[r2SCAN ΔSCF on r2SCAN+rVV10 geometries] bare CoSi2(111), ending in a Si-Co-Si trilayer, surface Co atom (bonded to 7 Si, and to C of the adsorbate; 0.4 Å below the adsorbate-free surface's top heavy atom) beside reacted CF3 (split into CF2 (on Co and Si) and F (on Si)), coverage 0.91 per nm² (remark: its lab check passed, but had no case like this; other products may be lower): ΔBE(Co 2p3/2) vs. the substrate peak = -0.03 eV, initial-state component of the Co 2p3/2 binding energy shift with respect to the substrate line = 0.10 eV, Co 2p3/2 final-state shift vs. the substrate line = -0.13 eV
[RPBE ΔSCF on r2SCAN+rVV10 geometries] clean Co(0001), surface Co atom (bonded to 9 Co, and to C of the adsorbate; 0.1 Å above the adsorbate-free surface's top heavy atom; one of 2 alike) beside reacted RuCp2 (split into C10H9Ru (on Co) and H (on Co)), at a coverage of 1.19/nm² (remark: its lab check passed, but had no case like this; other products may be lower; about the mean of a spin-split line): ΔBE(Co 2p3/2) vs. the substrate peak = -0.21 eV